Computed values

When In5AgLa (P4/mmm) is calculated with HISS+SOC, the average volume per atom is 25.7 Å³/atom. We ran GGA-PBEsol on CdAgCuGeS3Se (P1) and found that its average volume per atom is 21.5 Å³/atom. We ran r2SCAN+rVV10+SOC on ordered Rb0.5K1.5ZnSe2 (Cm) and found that its average volume per atom is 29.5 Å³/atom. We ran r²SCAN on KHBr2 (R-3m) (-1.2% uniaxial strain along [1-100]) and found that its average volume per atom is 36.3 Å³/atom.